Calculated properties

Crystal & Functional & Remark & Adsorption energy difference between the foot of the step and the terrace (step minus terrace, negative if the step is favored) [eV] \\
\hline
isolated Rh adatom at an In-alloyed B-type step edge on Rh(111) (In in alternate edge sites) & r2SCAN+rVV10 & the adatom is metastable, as it's lower once it enters or rearranges the surface; the slab's magnetism may be an artefact; the added element's arrangement is assumed & -0.877 \\
stepped Cu(100) surface with a single Co adatom at a close-packed step & r2SCAN+rVV10 & - & -0.521 \\
a single Ir adatom at a B step (with a triangular microfacet), with Mn in every second site of its edge, of Ir(111) & r2SCAN+rVV10 & the adatom is metastable, as it's lower once it enters or rearranges the surface; the added element's arrangement is assumed & -1.042 \\
single Ru adatom at an A step (with a square microfacet), with Mg in every third site of its edge, of Ru(0001) & r2SCAN+rVV10 & the adatom is metastable, as it's lower once it enters or rearranges the surface; the slab's magnetism may be an artefact; the added element's arrangement is assumed & -1.137 \\